Computed values

| crystal | method | mean Bader charge of Rh [e] | mean Bader charge of Ru [e] |
|---|---|---|---|
| random hcp Ru0.833Rh0.167 alloy | DFT-r2SCAN | -0.19 | 0.04 |